DFT results

PBEsol run on BaRhPt2Ga4 in R-3m, neutral missing gallium atom (v_Ga) (13-fold site), 32-atom cell, from the pure elements finished: formation enthalpy = 1.5 eV